First-principles data

Within PBEsol on r²SCAN+rVV10 geometries, a free-standing (110) film of 6 cation layers cut from rutile (P42/mnm) TiO2 (2×1 cell, bare, doped with 1 Zr for Ti per 38 Å² cell, dopants in the middle layers) (remark: not checked against measurements) is found to have a solution energy (taking up monoclinic ZrO2 and giving off rutile TiO2) of 0.635 eV per Zr and a magnitude of the dopant-induced change in the vacuum potential step across the slab of 0.21 eV.